- polar orthorhombic (Pca21) Hf0.5Zr0.5O2 with Ti on 6.25% of the cation sites, (001) film at -3% biaxial strain, one quasi-random Hf15Zr15Ti2O64 cell: DFT (LDA) (remark: not checked against measurements) calculated band gap (counting any defect levels) 3.05 eV